First-principles data

Crystal; Case; Method; Remark; Result
OH-terminated amorphous HfO2 (6.7 OH nm⁻²); "reaction O-H* + Hf(NO3)4 → O-Hf(NO3)3* + HNO3 at a full inhibitor layer of butanethiol (bound by BuSH + OH* → C4H9S* + H2O; 3.3 per nm²), less one molecule per cell,, 1.19 nm² cell, gas at 10 Pa"; transition-state theory on HSE06-D3(BJ)//r2SCAN+rVV10; "not checked against measurements; a higher saddle may lie on the way; an unconfirmed saddle; one patch of a glass that a learned potential made; with estimated vibrations"; "log10 of the net rate per site in s⁻¹, ignoring competing reactions (150 °C) 4.1; log10 of the net rate per site in s⁻¹, ignoring competing reactions (250 °C) 4.0; log10 of the net rate per site in s⁻¹, ignoring competing reactions (350 °C) 4.0"
bare TiN(100); "reaction Mo(CO)6 → Mo(CO)5* + CO* at a full inhibitor layer of butanal (bound by butanal → C4H7O* + ½ H2; 5.6 per nm²), 1.78 nm² cell, gas at 10 Pa"; transition-state theory on rev-vdW-DF2//r2SCAN+rVV10; "not checked against measurements; from a constrained structure, not a true saddle; the product can fall back, so it assumes a further step that takes 1 s; with estimated vibrations"; "log10 of the net rate per site in s⁻¹, ignoring competing reactions (150 °C) -36.9; log10 of the net rate per site in s⁻¹, ignoring competing reactions (250 °C) -32.9; log10 of the net rate per site in s⁻¹, ignoring competing reactions (350 °C) -30.1"
bare copper(111); "reaction Ru(EtCp)2 → C14H17Ru* + H* (by C-H scission; Ru(EtCp)2 = bis(ethylcyclopentadienyl)ruthenium) at a full inhibitor layer of p-toluidine (bound by toluidine → C7H8N* + ½ H2; 4.0 per nm²), 1.48 nm² cell, gas at 10 Pa"; transition-state theory on r2SCAN+rVV10; "not checked against measurements; assumes that the H is carried off; with estimated vibrations"; "log10 of the net rate per site in s⁻¹, ignoring competing reactions (150 °C) -23.4; log10 of the net rate per site in s⁻¹, ignoring competing reactions (250 °C) -19.1; log10 of the net rate per site in s⁻¹, ignoring competing reactions (350 °C) -16.1"
unpassivated (010)-oriented NiSi (Pnma axes, with b the smallest lattice constant); reaction Mo(CO)6 → MoC5O5* + CO*, 1.13 nm² cell, gas at 10 Pa; transition-state theory on r2SCAN+rVV10; "this method missed its lab check on sticking probabilities; the product can fall back, so it assumes a further step that takes 1 s; the slab has a lower form"; "log10 of the net rate per site in s⁻¹, ignoring competing reactions (150 °C) 0.3; log10 of the net rate per site in s⁻¹, ignoring competing reactions (250 °C) 1.7; log10 of the net rate per site in s⁻¹, ignoring competing reactions (350 °C) 1.3; log10 of the net rate per site in s⁻¹, ignoring competing reactions (450 °C) 0.6"
bare tungsten(110); "reaction MoO2(acac)2 → MoO(acac)2* + O* (MoO2(acac)2 = bis(acetylacetonato)dioxomolybdenum) at a full inhibitor layer of butanethiol (bound by BuSH → C4H9S* + ½ H2; 6.1 per nm²), 1.48 nm² cell, gas at 10 Pa"; transition-state theory on r2SCAN+rVV10; "not checked against measurements; from a constrained structure, not a true saddle; the final products' energy is unknown; with estimated vibrations"; "log10 of the net rate per site in s⁻¹, ignoring competing reactions (150 °C) -68.1; log10 of the net rate per site in s⁻¹, ignoring competing reactions (250 °C) -56.2; log10 of the net rate per site in s⁻¹, ignoring competing reactions (350 °C) -48.0"
amorphous Si3N4 with 4.3 F and 4.3 NH per nm²; reaction Mo(PhEt)2 → Mo(PhEt)* + PhEt (Mo(PhEt)2 = bis(ethylbenzene)molybdenum), 1.16 nm² cell, gas at 10 Pa; transition-state theory on rev-vdW-DF2//r2SCAN+rVV10; "this method missed its lab check on sticking probabilities; a lower path may exist; a structure isn't fully relaxed; an upper limit; crowded by its periodic images; from a constrained structure, not a true saddle; its edge-sharing tetrahedra may be unusually reactive; one patch of a glass that a learned potential made; the slab has a lower form; with estimated vibrations"; "log10 of the net rate per site in s⁻¹, ignoring competing reactions (150 °C) -17.8; log10 of the net rate per site in s⁻¹, ignoring competing reactions (250 °C) -15.0; log10 of the net rate per site in s⁻¹, ignoring competing reactions (350 °C) -13.0; log10 of the net rate per site in s⁻¹, ignoring competing reactions (450 °C) -11.6"
OH-terminated amorphous SiO2 (4.1 OH nm⁻²); "reaction O-H* + Ru(EtCp)2 → O-Ru(EtCp)* + EtCpH (Ru(EtCp)2 = bis(ethylcyclopentadienyl)ruthenium) at a full inhibitor layer of octylphosphonic acid (bound by OctPO3H2 + OH* → PC8H18O3* + H2O; 4.1 per nm²), less one molecule per cell,, 1.45 nm² cell, gas at 10 Pa"; transition-state theory on r2SCAN+rVV10; "not checked against measurements; from a constrained structure, not a true saddle; one patch of a glass that a learned potential made; the reference layer relaxed to a lower form; the separated products may be too high; the slab has a lower form; with estimated vibrations"; "log10 of the net rate per site in s⁻¹, ignoring competing reactions (150 °C) -35.2; log10 of the net rate per site in s⁻¹, ignoring competing reactions (250 °C) -29.1; log10 of the net rate per site in s⁻¹, ignoring competing reactions (350 °C) -25.0"
bare ruthenium(0001); "reaction CoCp2 → C10H9Co* + H* (by C-H scission; CoCp2 = bis(cyclopentadienyl)cobalt) at a full inhibitor layer of acetic acid (bound by AcOH → C2H3O2* + ½ H2; 7.6 per nm²), less one molecule per cell,, 1.57 nm² cell, gas at 10 Pa"; transition-state theory on optB88-vdW//r2SCAN+rVV10; "not checked against measurements; assumes that the H is carried off; with estimated vibrations"; "log10 of the net rate per site in s⁻¹, ignoring competing reactions (150 °C) -19.9; log10 of the net rate per site in s⁻¹, ignoring competing reactions (250 °C) -16.4; log10 of the net rate per site in s⁻¹, ignoring competing reactions (350 °C) -13.7"
clean NiAl (110) facet; "reaction Ru(tmm)(CO)3 → C7H5O3Ru* + H* (by C-H scission; Ru(tmm)(CO)3 = tricarbonyl(trimethylenemethane)ruthenium), 0.92 nm² cell, gas at 10 Pa"; transition-state theory on rev-vdW-DF2//r2SCAN+rVV10; "this method missed its lab check on sticking probabilities; a higher saddle may lie on the way; assumes that the H is carried off; the adsorbed molecule has a nearly broken bond; with estimated vibrations"; "log10 of the net rate per site in s⁻¹, ignoring competing reactions (150 °C) 4.0; log10 of the net rate per site in s⁻¹, ignoring competing reactions (250 °C) 3.1; log10 of the net rate per site in s⁻¹, ignoring competing reactions (350 °C) 2.3; log10 of the net rate per site in s⁻¹, ignoring competing reactions (450 °C) 1.8"
clean RuO2 (110) facet; "reaction HfCl4 → HfCl3* + Cl* at a full inhibitor layer of aniline (bound by aniline → C6H6N* + H*; 1.7 per nm²), 1.18 nm² cell, gas at 10 Pa"; transition-state theory on rev-vdW-DF2//r2SCAN+rVV10; "not checked against measurements; an unconfirmed saddle; its electronic state is in doubt; r2SCAN+rVV10's magnetism here may be an artefact; the inhibitors move aside, over an unknown barrier; the product can fall back, so it assumes a further step that takes 1 s; with estimated vibrations"; "log10 of the net rate per site in s⁻¹, ignoring competing reactions (150 °C) 2.7; log10 of the net rate per site in s⁻¹, ignoring competing reactions (250 °C) 2.2; log10 of the net rate per site in s⁻¹, ignoring competing reactions (350 °C) 1.9"
bare TiSi2 (C54) (001); "reaction Hf(NMe2)4 → C8H23HfN4* + H* (by C-H scission; Hf(NMe2)4 = tetrakis(dimethylamido)hafnium) at a full inhibitor layer of butanal (bound by butanal → C4H7O* + H*; 3.8 per nm²), less one molecule per cell,, 1.57 nm² cell, gas at 10 Pa"; transition-state theory on r2SCAN+rVV10; "not checked against measurements; a product has no bond to the surface, and might desorb; assumes that the H is carried off; the inhibitors move aside, over an unknown barrier; the slab has a lower form; with estimated vibrations"; "log10 of the net rate per site in s⁻¹, ignoring competing reactions (150 °C) -9.4; log10 of the net rate per site in s⁻¹, ignoring competing reactions (250 °C) -9.1; log10 of the net rate per site in s⁻¹, ignoring competing reactions (350 °C) -8.8"
Cu2O(100) with 5.6 bridging OH per nm² (a model of copper's native oxide), carrying the product of O-H* + RuCpEt(CO)2 → O-RuEt(CO)2* + CpH; reaction RuEt(CO)2* + H2 → RuH(CO)2* + C2H6, 1.43 nm² cell, gas at 10 Pa; transition-state theory on r2SCAN+rVV10; "not checked against measurements; a higher saddle may lie on the way; its electronic state is in doubt; the path was followed in a higher electronic state; the precursor's own reaction is doubtful"; "log10 of the net rate per site in s⁻¹, ignoring competing reactions (150 °C) -9.9; log10 of the net rate per site in s⁻¹, ignoring competing reactions (250 °C) -7.5; log10 of the net rate per site in s⁻¹, ignoring competing reactions (350 °C) -5.9; log10 of the net rate per site in s⁻¹, ignoring competing reactions (450 °C) -4.7"